Calculated properties

compound & symmetry & case & theory & remark & result \\
\hline
Au$_2$BiAsO$_8$ & C2, monoclinic & - & PBE & - & mean atomic volume 17.4 A^3/atom \\
AgFeCo$_4$O$_8$ & R3m, rhombohedral & - & PBE+U & - & mean atomic volume 10.5 A^3/atom \\
VNbC$_2$ & P-6m2, hexagonal & -1% biaxial strain in the (0001) plane & PBEsol & - & min. optical phonon freq. at Γ (imag. as negative) 209.8 1/cm \\
HfTiVN$_3$ & I4mm, tetragonal & - & MACE-MPA-0 (machine-learned potential) & - & incompressibility 254 GPa \\
Ga$_2$AlBN$_2$As$_2$ & P3m1, trigonal & - & r2SCAN+rVV10 & doubtful: it includes the strain energy of another functional's geometry & formation energy from the elements -0.32 eV atom⁻¹ \\
Pb2Hg2SeTe3 & Cm & - & PBE & - & mean atomic volume 36.1 A^3/atom \\
BaSrHfTiO6 & Pmm2 & -4.5% biaxial strain in the (001) plane & PBEsol & - & calculated minimum direct energy gap 2.892 eV \\
ordered Sc$_{0.5}$Al$_{0.5}$N & P3m1, trigonal & - & PBEsol & - & mean atomic volume 12.3 A^3/atom \\
ordered ZnS$_{0.5}$Se$_{0.5}$ & P-4m2, tetragonal & - & PBE & - & energy difference ΔE with respect to the P3m1 phase -3.91 meV per atom \\
gamma-germanium nitride & - & +2% uniaxial strain along [110], other dimensions held & LDA & doubtful & directional harmonic mean hole mass ⟨1/m$_h$*⟩⁻¹ 0.888 m_0 \\
Al4PAsSb2 & P3m1 & - & rSCAN & - & calculated E$_{gap}$ 0.76 eV \\
NbWS$_3$Se & C2/m, monoclinic & +1.5% biaxial strain in the (100) plane, other dimensions held & PBE+D3(BJ) & doubtful & DOS near E$_F$ (about ±0.4 eV) 0.456 states/eV per atom \\